[PBEsol on HSE06 geometries] 4H-SiC (P63mc), Cd on Si's site, 4H polytype, charge 0, spin 1, on the hexagonal site of Si, about Cs symmetry, nucleus: Si with 4 C at 1.83 to 1.90 Å, 1.83 Å from the atom with the most spin, mean of 2 alike (remark: the isotropic part lacks core polarization): A_iso(²⁹Si) = 7.73 MHz, silicon-29 dipolar hyperfine coupling constant (A∥ − A_iso)/2 = 0.12 MHz
[PBEsol on HSE06 geometries] diamond cubic silicon (Fd-3m, #227), complex formed by substitutional gold and substitutional germanium (Au_Si–Ge_Si), charge 0, spin 3/2, about C3v symmetry, nucleus: Si with 3 Si at 2.34 Å and 1 Au at 2.42 Å, 2.42 Å from the atom with the most spin, mean of 3 alike (remark: the ground state is unsure; the isotropic part lacks core polarization): A_iso(²⁹Si) = -26.2 MHz, silicon-29 dipolar hyperfine coupling constant (A∥ − A_iso)/2 = -8.84 MHz